{"compound": "interstitial H at the Σ3 (111)[1-10] symmetric tilt grain boundary in fluorite NiSi2", "system": "most stable interstitial site, one solute atom per 0.88 nm²", "method": "r²SCAN", "remark": "not checked against measurements", "segregation energy from an interstitial site in bulk NiSi2 (negative if bound) [eV]": -1.59}